* Si(100)-(2×1) surface with all dimers doubly occupied by Cl (one per dimer atom), recoil ejection of Cl from the surface, kick 25° from the outward normal at a random open azimuth to the Cl atom, which has 1 Cl-Si bond to the surface and is outermost, 1.18 nm² cell at 0 K, one trajectory after a recoil of 5.119 eV: r2SCAN molecular dynamics potential energy gained by the system at time 12.07 fs 1.25 eV, potential energy gained by the system at time 25.04 fs 2.45 eV, potential energy gained by the system at time 44.82 fs 3.62 eV, potential energy gained by the system at time 67.36 fs 4.13 eV, potential energy gained by the system at time 95.19 fs 4.23 eV